Calculated properties

| crystal | case | method | remark | result |
|---|---|---|---|---|
| unsupported 6-cation-layer ZrO2 (010) slab cleaved from the monoclinic P21/c phase | with 2 adsorbed H2O per face in a 27 Å² surface unit cell | r²SCAN on r²SCAN+rVV10 geometries | the same calculation in r2SCAN+rVV10 missed its lab check | surface energy (mean of both faces, relative to the crystal and free H2O at 0 K) -0.18 J/m²; energy change from the bare film (per H2O taken up, negative if favorable) -1.310 eV |
| a free-standing (010) film of 8 cation layers cut from polar orthorhombic (Pca21) Hf0.5Zr0.5O2 | polar axis c, Hf and Zr in alternate planes, in-plane lattice relaxed, with areas as cut, bare | PBEsol on r²SCAN+rVV10 geometries | not checked against measurements | surface energy (mean of both faces) 1.79 J/m²; energy relative to the bulk monoclinic (P21/c) phase 427.2 meV per cation; energy of the crystal that it was cut from relative to the bulk monoclinic (P21/c) phase 55.2 meV per cation; magnitude of the difference between its faces' vacuum levels 0.00 eV |
| freestanding HfO2 membrane with (011) faces and 8 cation layers, derived from the polar oIII polymorph (Pca2_1) | polar axis c, in-plane lattice relaxed, with areas as cut, with 1 × (OH⁻ added on the positive face and H⁺ added on the negative face) per 37 Å² cell | r²SCAN on r²SCAN+rVV10 geometries | not checked against measurements | surface energy (mean of both faces, relative to the crystal and free H2O at 0 K) 1.21 J/m²; energy relative to the bulk monoclinic (P21/c) phase and free H2O at 0 K 411.7 meV per cation; energy of the crystal that it was cut from relative to the bulk monoclinic (P21/c) phase 61.7 meV per cation |